DFT results

At the r²SCAN+rVV10 level, Mg:HfO₂ in the antipolar Pbca phase, 3.12 cation% Mg, with compensating V_O on 1.56% of O sites (zero stress, one Hf₃₁MgO₆₃ special quasirandom structure (SQS)) shows a mean Bader charge of Mg of 1.77 e, a mean Bader charge of Hf of 2.73 e and a mean Bader charge of O of -1.37 e.
At the r²SCAN + a Boltzmann size-effect model level, Ta₃B₂ in P4/mbm ((110) surface orientation, [001] transport direction, no grain boundaries, purely diffuse surface scattering) (remark: not checked against measurements; its bulk resistivity comes from a calculation that missed its lab check) shows a thin-film resistivity at 295 K (5 nm thick) of 16.6 μΩ cm, a thin-film resistivity at 295 K (10 nm thick) of 11.9 μΩ cm and a thin-film resistivity at 295 K (20 nm thick) of 9.28 μΩ cm.
At the detailed balance with unit sticking on RPBE//rev-vdW-DF2 level, dmbd adsorbed on Ru(0001) (dmbd: 2,3-dimethylbutadiene) (remark: the same calculation in rev-vdW-DF2 missed its lab check on binding energies) shows a log10 of the desorption rate constant in s⁻¹ (200 °C) of 10.8, a log10 of the desorption rate constant in s⁻¹ (300 °C) of 12.2 and a log10 of the desorption rate constant in s⁻¹ (400 °C) of 13.1.
According to DFT-HSE06, a Hf atom (bonded to 7 O at 1.98 to 2.21 Å; 5.9 Å into the amorphous HfO2 from the interface) in a stack of HfO2 on In-terminated InAs(001) (remark: one small model of the interface) has an intrinsic-atomic-orbital (IAO) charge of Hf (ground state) of 1.48 e.
According to DFT-PBEsol, wz-AlN with a cation-site La concentration of 33.3% (single-domain, fully relaxed Al₃₂La₁₆N₄₈ supercell, one special quasi-random structure) (remark: not checked against measurements) has a piezoelectric constant e33 of 1.30 C/m², a piezoelectric constant e31 of -0.87 C/m², a piezoelectric constant e15 of -0.85 C/m² and a piezoelectric constant e31,f of a clamped film of -1.45 C/m².
At the ωB97M-V//r²SCAN+rVV10 level, the reaction Hf* + 4 F* + HBr(g) → Hf vacancy + HfF3Br(g) + HF(g) at a top Hf atom (originally bonded to 6 F) on HfOF₂ in the amorphous phase (1.39 nm² slab cell) (remark: r2SCAN+rVV10 missed its lab check on which materials etch; one site of one small amorphous model) shows an overall reaction energy per atom removed of 3.24 eV.
At the DD-PBE0 on HSE06 geometries level, a La-on-Zr substitution in HZO (HfZrO₄) in Pc (polar orthorhombic phase, Hf and Zr in alternate (001) planes, charge +2, spin 3/2, about C1 symmetry, nucleus: La with 8 O at 2.29 to 2.91 Å, part of the defect, 4.7 Å from the atom with the most spin) (remark: a lower, rearranged state exists; the ground state is unsure; the defect's images may have set the spin's place; the isotropic part lacks core polarization) shows an isotropic ¹³⁹La hyperfine coupling a of 43.8 MHz and an axial ¹³⁹La hyperfine coupling b (A∥ = a + 2b) of 14.1 MHz.
According to LAK, Nb₇B₆C₃ in Cmmm (geometry optimized at the r²SCAN level, axis convention a < c < b) has a ballistic conductance per area (across the (111) plane) of 0.334 ×10¹⁵ S/m².
According to transition-state theory on r²SCAN+rVV10 (no better than guessing on published processes), the initial uptake of tetrakis(dimethylamido)hafnium after the inhibitor N,N-dimethylaniline (100 Pa; a layer with a one-molecule gap in each cell wherever it stays) on bare W(110) versus amorphous HfO2 with 6.7 OH per nm² (precursor at 10 Pa) (remark: this method missed its lab check on sticking probabilities; first steps on ideal surfaces, not a film's selectivity; one patch of a glass that a learned potential made; this approach missed its lab check on selectivity; uptake on W(110) is rough) has a log10 of the uptake rate on W(110) over that on HfO2 (150 °C) of -0.1, a log10 of the uptake rate on W(110) over that on HfO2 (250 °C) of -1.6 and a log10 of the uptake rate on W(110) over that on HfO2 (350 °C) of -3.0.
At the HSE06 on r²SCAN geometries level, an O atom (bonded to 1 Ga and 2 Zn; 2.67 Å from the defect) at an O vacancy holding one H (charge -1; as H on metal; the missing O was bonded to 2 In and 1 Zn; nearest metals Zn at 1.7 Å, In at 1.7 Å, In at 2.3 Å, Zn at 3.2 Å and In at 3.3 Å) in low-density a-InGaZnO₄ (ρ = 5.53 g/cm³) (remark: such values missed their lab check; a learned potential made the glass; metals trap two of the electrons, and in HSE06 such forms are almost never as stable as charge +1) shows a quadrupole coupling C_Q of ¹⁷O of 5.14 MHz.
According to r²SCAN+rVV10, a pseudomorphic Fe film on Pd(110) (coverage of 1 monolayer) (remark: the slab's magnetism may be an artefact) has a work function of 3.91 eV, a shortest distance from the first layer to substrate Pd of 2.44 Å, a Bader charge per atom of the first layer of 0.59 e, a magnitude of the top layer's Hirshfeld spin moment per atom of 3.53 μB and a top layer's d-band centre relative to the Fermi level of -1.98 eV.
At the DFT-r2SCAN level, an O atom (bonded to 2 In and 1 Ga; 3.56 Å from the defect) at interstitial H (charge +1; as a hydroxyl; nearest metals In at 2.6 Å, Ga at 2.6 Å, In at 2.8 Å, In at 3.1 Å and In at 3.1 Å) in amorphous phase of In-Ga-Zn-O with 3:2:1 cation stoichiometry (remark: such values missed their lab check; a learned potential made the glass; includes a lasting rearrangement of the glass) shows a quadrupole coupling C_Q of ¹⁷O of 5.21 MHz and a field-gradient asymmetry η of 0.26.
According to transition-state theory on optB88-vdW//r²SCAN+rVV10, the reaction ZnEt2 → ZnEt* + Et* (ZnEt2 = diethylzinc) on bare (110) face of molybdenum (1.12 nm² supercell, gas pressure 10 Pa) (remark: r2SCAN+rVV10 missed its lab check on sticking probabilities; the saddle may be that of another motion) has a log10 of the net rate per site in s⁻¹, ignoring competing reactions (150 °C) of 4.4, a log10 of the net rate per site in s⁻¹, ignoring competing reactions (250 °C) of 4.3, a log10 of the net rate per site in s⁻¹, ignoring competing reactions (350 °C) of 4.2 and a log10 of the net rate per site in s⁻¹, ignoring competing reactions (450 °C) of 3.0.
According to DFT-PBEsol, Zn migration by the interstitial mechanism in alpha-quartz SiO2 in P3221 (path: the lowest for long-range travel along one line, charge 0) (remark: not checked against measurements) has a migration barrier of 0.07 eV.
At the r²SCAN+rVV10//rev-vdW-DF2 level, the bond-breaking step that turns adsorbed CH₂CHCHC into adsorbed CHCHCHC plus hydrogen adatom on Al/Ni-terminated NiAl(110) (remark: the same calculation in rev-vdW-DF2 missed its lab check) shows an activation barrier from the adsorbed reactant of 0.44 eV.
At the scalar-relativistic MP2 level, a single gas-phase pair of neutral Ar and Cs atoms (lowest-energy state found, zero impact parameter, as a function of c.m. collision energy) (remark: not checked against measurements) shows a distance of closest approach (at 1000 eV) of 0.602 Å and a distance of closest approach (at 3000 eV) of 0.4082 Å.